Simulation summary

compound, symmetry, theory, excess enthalpy over a mechanical mixture of I-4 MgBeSi2As4 and I-4 MgBeSi2P4 [meV atom⁻¹]
As2BeMgP2Si2, No. 5, HSE03, 6.342